Simulation summary

an adlayer of cymene on Ru(10-15), 1.69 nm² cell, cymene: p-cymene
functional: rev-vdW-DF2
remark: not checked against measurements
mean adsorption energy (per adsorbate, negative for favorable adsorption) at a surface density of 0.6 nm⁻²: -2.88 eV
mean adsorption energy (per adsorbate, negative for favorable adsorption) at a surface density of 1.2 nm⁻²: -2.65 eV
mean adsorption energy (per adsorbate, negative for favorable adsorption) at a surface density of 1.8 nm⁻²: -2.50 eV
mean adsorption energy (per adsorbate, negative for favorable adsorption) at a surface density of 2.4 nm⁻²: -1.95 eV